Simulation summary

a missing As atom near the interface of Al2O3 on In0.5Ga0.5As(001) terminated by cations (4.8 Å into the In0.5Ga0.5As from interface 2, the lower cation-terminated (001) face of In0.5Ga0.5As against Al2O3, at a site bonded to 2 Ga + 2 In) was studied in HSE06 hybrid DFT (remark: one site in one model; a metastable level; this method missed its lab check; includes rebonding), where its trap energy E_T − E_v in In0.5Ga0.5As band-edge reference, vertical transition 0 → -1 equals 1.17 eV, its relaxation energy after the vertical transition from charge 0 to -1 equals 0.65 eV, its trap energy E_T − E_v in In0.5Ga0.5As band-edge reference, vertical transition -1 → 0 equals -0.02 eV, its relaxation energy after the vertical transition from charge -1 to 0 equals 0.54 eV and its configuration coordinate displacement ΔQ for the 0/-1 transition equals 15.3 amu^½ Å.